First-principles data

Compound, Symmetry, System, Method, Remark, Result
AuSnAs (11-20) surface, No. 156, t_film = 9.8 Å, optB88-vdW, -, density of states within about 0.2 eV of the Fermi energy 0.565 states/eV per atom
MnCoS2, No. 115, -, LDA, doubtful: it includes the strain energy of another functional's geometry, ΔEf -0.71 eV per atom
TaMo3S6Se2, No. 187, -, HSE06+D3(BJ), -, density of states within about 0.4 eV of the Fermi energy 0.147 states/eV per atom
TaO2F, No. 74, "Hf_Ta defect, substitution level 1/8", PBEsol+U, doubtful, total spin magnetic moment of the cell 0.325 μB; largest atomic spin magnetic moment 0.035 μB